Calculated properties

Q: What does r²SCAN+rVV10 give for the reaction [C4H9S]* + HfCp2Cl2 → Cl* + [C4H9S]Hf(C5H5)2Cl (HfCp2Cl2 = dichlorobis(cyclopentadienyl)hafnium) at a full inhibitor layer of butanethiol (bound by BuSH + OH* → C4H9S* + H2O; 3.3 per nm²) on amorphous HfO2 surface with an OH density of 6.7 nm⁻² (1.19 nm² periodic slab model) (remark: an unconfirmed saddle; one patch of a glass that a learned potential made)?
A: The shorter forming-or-breaking Hf-S distance at the TS is 2.66 Å, the reacting Hf-S distance at the transition state (longer of two) is 3.07 Å, the shorter forming-or-breaking Cl-Hf distance at the TS is 2.69 Å and the reacting Cl-Hf distance at the transition state (longer of two) is 3.39 Å.

Task: estimate the r²SCAN+rVV10 result for the reaction [C2H5S]* + HfCl4 → Cl* + [C2H5S]HfCl3* at a full inhibitor layer of ethanethiol (bound by EtSH → C2H5S* + ½ H2; 6.1 per nm²), less one molecule per cell, on clean W(110) (1.48 nm² periodic slab model).
Answer: transition-state Hf–S distance (reacting atoms) 3.82 Å, transition-state Hf–Cl distance (reacting atoms) 2.96 Å and transition-state Cl–W distance (reacting atoms) 3.91 Å

Q: What does r²SCAN+rVV10 give for the reaction [C4H9S]* + HfCp(NMe2)3 → NMe2* + [C4H9S]Hf(C5H5)(NMe2)2* (HfCp(NMe2)3 = (cyclopentadienyl)tris(dimethylamido)hafnium) at a full inhibitor layer of diethyl sulfide (bound by Et2S → C4H9S* + ½ H2; 2.7 per nm²), less one molecule per cell, on bare Cu(111) (1.48 nm² cell) (remark: an unconfirmed saddle)?
A: The transition-state Hf–S distance (reacting atoms) is 2.71 Å, the transition-state Hf–N distance (reacting atoms) is 3.70 Å and the transition-state N–Cu distance (reacting atoms) is 1.96 Å.